Computed values

Compound & Symmetry & System & Functional & Remark & Result \\
\hline
trigonal Ge$_{2}$PbC$_{3}$ & P3m1 & neutral O at an interstitial site (O$_\text{i}$), 24-atom cell, μ$_{i}$ = μ$_{i}$(pure element) & GGA-PBEsol & - & energy of formation -1.28 eV \\
AlBr3 & C2/m & sheet, 1 layer & PBE+D4 & - & VBM depth below vacuum 7.01 eV \\
orthorhombic WPt & Pmma & - & rev-vdW-DF2 & - & density of electronic states g(E) within roughly 0.2 eV on either side of the Fermi level 0.652 states/eV per atom; average Fermi velocity 3.959 10⁵ m/s \\
WMoS$_{3}$Te & - & atomically thin sheet & GGA-PBEsol & doubtful & VBM depth below vacuum 5.95 eV \\
SnGeSeTe & R3m & - & PET-MAD-S 1.6 (machine-learned potential) & doubtful: it relaxed to a cell whose proportions differ from the given one's by over 8% & bulk modulus 26 GPa \\
HfZrN2 & Pmmn & - & GGA-PBE & - & E$_{form}$ -1.66 eV atom⁻¹ \\
hexagonal WSiC$_{2}$ & P6$_{3}$mc & (11$\bar{2}$0) slab, 7.7 Å thick layer & r2SCAN+SOC & - & E$_{vac}$ − E$_{F}$ 4.66 eV \\
cubic barium aluminum tantalate & Fm$\bar{3}$m & Hf replacing Al (Hf$_\text{Al}$), 1-in-4 replacement & HSE06+D3(BJ) & doubtful & total magnetic moment per cell 0.500 μ_B; largest local magnetic moment (spin contribution) 0.050 μ_B \\
TaWS2Se2 & P3m1 & Cl substituting for S (next to 3 W), 1 in 8 & PET-MAD-S 1.6 (machine-learned potential) & doubtful: it includes the strain energy of another functional's geometry & substitution energy E$_{sub}$ 0.82 eV \\
tetragonal HfTiSnSiO$_{8}$ & I$\bar{4}$m2 & - & GGA-PBEsol & - & cell volume per atom 11.3 Å³ per atom \\
InBSb2 & P3m1 & (11-20) surface, 8.1 Å film & GGA-PBEsol & - & surface energy σ 0.20 J/m² \\
tetragonal WGeSi & I4mm & (1 1 0) slab, 9.3 Å thick layer & GGA-PBE & - & density of electronic states g(E) within roughly 0.2 eV on either side of the Fermi level 0.618 states/eV per atom \\